Calculated properties

At the HSE06 level, MoRh₂Al₃ (space group P4/mmm, tetragonal) (remark: without LO-TO splitting) shows a highest Γ-point phonon frequency of 423 1/cm.
According to WC, ordered CdSnS₀.₅Se₁.₅ (space group Pmm2, orthorhombic) (keeping the Pb₂Sn₂SSe₃ lattice) (remark: doubtful: the gap is so narrow that the bands may be crossed or inverted) has a calculated minimum direct band gap of 0.635 eV.